Computed values

With r2SCAN+rVV10, we obtain for As2O2Cl6 in C2/m, monoclinic a calculated direct band gap of 2.71 eV.
With HSE06, we obtain for K3Li3P2 in R-3m, rhombohedral a calculated direct band gap of 2.07 eV.
Calculations on Cs3LiPb4 in Cmcm, orthorhombic with HSE06 yield a calculated direct band gap of 0.59 eV.
With HSE06, we obtain for HgTcO4 in R-3 a calculated direct band gap of 3.84 eV.
With r2SCANh, we obtain for KInTe2 in I4/mcm, tetragonal a calculated direct band gap of 2.12 eV and a density of 4.84 g cm⁻³.
Calculations on CaGa2Sb2O7 in R32 with HSE06 yield a calculated direct band gap of 4.49 eV.
With HSE06, we obtain for AgCu5I6 in P3m1, trigonal a calculated direct band gap of 2.59 eV.
With HSE06, we obtain for PbZnIn2Se4 in Cmc21 a calculated direct band gap of 1.45 eV.
With HSE06, we obtain for RbSnVSe4 in P21 a calculated direct band gap of 1.90 eV.
Calculations on LuZn3N3 in P6_3/mmc, hexagonal with HSE06 yield a calculated direct band gap of 1.66 eV, a density of 8.11 g cm⁻³ and an energy relative to competing phases of 13 meV atom⁻¹.
Calculations on Hf2SnO6 in Pnnm, orthorhombic with r2SCAN yield a calculated direct band gap of 3.74 eV.
With r2SCAN+U, we obtain for Mn2As2O5 in C2 a calculated direct band gap of 3.72 eV.
Calculations on ScHS in P6_3/mmc, hexagonal with HSEsol yield a calculated direct band gap of 1.71 eV, a density of 3.55 g cm⁻³ and an energy relative to competing phases of 59 meV atom⁻¹.
With r2SCAN, we obtain for Gd2Bi4O9 in P42/mcm a calculated direct band gap of 1.22 eV.
With HSE06, we obtain for HgHfF6 in R-3, rhombohedral a calculated direct band gap of 6.13 eV.
With r2SCAN, we obtain for K2Mn3Te4 in Ibam, orthorhombic a calculated direct band gap of 1.99 eV.